Calculated properties

wurtzite AlN in P63mc, density: 18, kelvin: 300, masses: electron 0.31 hole 1.78 | py-sc-fermi | log10 of the free electrons per cm³ at 300 K: 13.3